According to hybrid DFT (HSE06), B on N's site in BN (F-43m) (charge -1, spin 1/2, about C3v symmetry, nucleus: B with 4 B at 1.60 to 1.73 Å, part of the defect and with the most spin) has a ¹¹B nuclear quadrupole coupling eQV_zz/h of 3.75 MHz, a ηQ of 0.00, a site spin magnetisation (Voronoi-cell integration) of 0.347 electrons, a s-orbital spin population in the atom's PAW sphere of 0.011 electrons and a p contribution to the site's PAW-sphere spin magnetisation of 0.257 electrons.